Simulation summary

Within PET-OMat-S (machine-learned potential), Mg3HgSeTe3 in R3m is found to have a bulk modulus of 36 GPa.

Within GFN1-xTB (tight binding), Ga2Al3P3As2 in Cm is found to have a bulk modulus of 66 GPa.

In2Al2PSb3 in Pmm2 was studied in MACE-MPA-0+D3(BJ) (machine-learned potential), where its bulk modulus equals 57 GPa.

Within SevenNet-l3i5+D3(BJ) (machine-learned potential), ZrO2 in P42/nmc is found to have a bulk modulus of 171 GPa. In experiments on ZrO2 (ZrO2 type, 7-coordinated, P21/c), the bulk modulus is 210 GPa.

PtSe in Fm-3m was studied in GGA-PBE, where its bulk modulus equals 131 GPa.

Within PET-OMAD-S (machine-learned potential), ordered Hg0.5Zn0.5Se in P3m1 is found to have a bulk modulus of 55 GPa.

BaK2S2 in P-3m1 was studied in GGA-PBEsol, where its bulk modulus equals 28 GPa.

RhNiAl2 in P4/mmm was studied in MACE-MPA-0 (machine-learned potential), where its bulk modulus equals 182 GPa.